Calculated properties

crystal	case	functional	remark	result
Si(100)-2×1 passivated with one OH/H pair per dimer, OH aligned along one side of the row, after OH-to-Cl exchange at 2.5 nm⁻²	recoil ejection of Cl from the surface, Cl bonded to 1 surface Si atom and 0.16 Å lower than the highest atom, initial velocity along the outward normal, 1.18 nm² supercell, T = 0 K	r²SCAN+rVV10 on r²SCAN geometries	the same calculation in r2SCAN missed its lab check on differences between elements' cohesive energies	frozen-atom removal energy (to take neutral Cl far away with every atom frozen) 4.22 eV
α-cristobalite SiO2(101) with 4.9 Si-H per nm²	recoil ejection of H from the surface, hydrogen at the very top of the slab, attached through 1 H–Si bond, recoiling perpendicularly outward, 0 K, 1.63 nm² cell	PBEsol on r²SCAN geometries	not checked against measurements	frozen-atom removal energy (to take neutral H far away with every atom frozen) 4.29 eV